Simulation summary

formula  space group  case  functional  remark  result  lab value
Ni3 Pd3 Rb4 S8  C2  (001) biaxial strain, ε_∥ = +2%, ε_⊥ = 0  DFT (PBE)  -  calculated E_gap 0.93 eV  -
Mn2PtPd  Pmmm  -  DFT (r2SCAN)  -  net magnetic moment μ 0.00 μB per atom  -
C4 Hf2 Nb1 Ti1  C2/m  ε_biax = -1.6% in the (100) plane  DFT (r2SCAN)  -  maximum first-shell bond length around hafnium 2.292 Å; relative change in the (100) interplanar spacing 0.815 %  -
C1 Sn1  P6_3mc  -  DFT (r2SCAN)  -  enthalpy of formation 0.69 eV atom⁻¹  -
Bi2 S3  R-3m  -  r2SCAN+D3(BJ)  without LO-TO splitting  maximum zone-center phonon frequency (no LO-TO splitting) 271 cm⁻¹  -
WSe3  P4/nmm  -  DFT (r2SCAN)  -  volume 34.9 Å³/atom  -
Al1 Ga1 O3  R3  -  DFT (PBE)  doubtful: it includes the strain energy of another functional's geometry  energy relative to the R32 ordering with 71% unlike pairs -5.444 meV per atom  -
Ge2 S5 Sb1 Sc1  P3m1  -  DFT-LDA  -  enthalpy of formation -0.81 eV atom⁻¹  -
Al1 As2 Fe1 O6  C2/m  -  MACE-MPA-0 (machine-learned potential)  -  Hill-averaged shear modulus G_H 58.57 GPa; E_Hill 149.7 GPa  -
In3 N4 Sc1  P-43m  -  SevenNet-l3i5 (machine-learned potential)  -  enthalpy of formation -0.36 eV atom⁻¹  -
B1 Fe1 Ni1  Ima2  under an applied pressure of 16 GPa  DFT (PBE)  -  net magnetic moment μ 0.64 μB per atom  -
AlGa3O6  R3  +1% biaxial strain in the (0001) plane  DFT (PBE)  -  volume 9.9 Å³/atom  -
B1 ZrN  -  -  DFT (PBEsol)  -  density of states within about 0.2 eV of the Fermi energy 0.324 states/eV per atom; average Fermi velocity 10.42 10⁵ m/s; Hill-averaged shear modulus G_H 157.9 GPa; E_Hill 396.5 GPa; stiffness matrix element C11 583.5 GPa; stiffness matrix element C12 113.5 GPa  shear modulus = 160 GPa, Young's modulus = 510 GPa (fcc), C11 = 471 GPa (rock salt), C12 = 88 GPa (rock salt)
Ag2 Bi1 Sn1  P-6m2  -  DFT (r2SCAN)  -  calculated E_gap 0.00 eV  -
Pd3 Si3 Ta1 Ti2  Amm2  -  SCAN  -  calculated E_gap 0.00 eV  -
O8 Si1 Ti1 Zr2  I-4  -  SevenNet-0 (machine-learned potential)  -  min. optical phonon freq. at Γ (imag. as negative) 126.9 cm⁻¹  -